DFT results

Crystal & Space group & Functional & Atomic volume [Å^3/atom] \\
\hline
Sc$_{3}$Ir$_{2}$ & P$\bar{3}$m1, No. 164 & DFT-r2SCAN & 19.5 \\